Formula, Symmetry, System, Method, Energy of substitution [eV]
Ru6MgAs4, "P-6m2, hexagonal", "Au_Ru (4-fold site), 1 in every 18 substituted", SevenNet-l3i5 (machine-learned potential), 0.00